DFT results

r2SCAN+rVV10 predicts that niobium oxydiiodide in C2 (at 600 K) has a median mean free path (MFP) of heat-conducting phonons of 15 nm, a median phonon group velocity (heat-carrying modes) of 2.7 km s⁻¹ and a thermal-conductivity-weighted median phonon lifetime of 6.9 ps.

r2SCAN+U gives AsCoIrO$_6$ in P-31c (at 600 K) a median mean free path (MFP) of heat-conducting phonons of 21 nm, a median phonon group velocity (heat-carrying modes) of 3.1 km s⁻¹ and a thermal-conductivity-weighted median phonon lifetime of 6.4 ps.

r2SCAN gives Ag$_2$Fe$_2$O$_5$Se$_2$Sr$_3$ in I4/mmm (at 300 K) a median mean free path (MFP) of heat-conducting phonons of 1.5 nm, a median phonon group velocity (heat-carrying modes) of 2.5 km s⁻¹ and a thermal-conductivity-weighted median phonon lifetime of 0.66 ps.

r2SCAN gives the mercury zinc sulfide Hg$_2$ZnS$_3$ in Cmc2$_1$ (at 300 K) a median mean free path (MFP) of heat-conducting phonons of 25 nm, a median phonon group velocity (heat-carrying modes) of 1.4 km s⁻¹ and a thermal-conductivity-weighted median phonon lifetime of 16 ps.